First-principles data

(11-20) ordered In0.25Ga0.75P surface (No. 156), slab thickness = 4.0 Å / HSE06@PBE / calculated direct band gap 2.744 eV